amorphous InGaZnO4 of low density (5.24 g/cm³), Zn atom (bonded to 4 O at 1.88 to 1.98 Å), defect-free, quenched sample 4 / LAK on r2SCAN geometries (remark: such values missed their lab check; a learned potential made the glass) / ⁶⁷Zn C_Q 19.8 MHz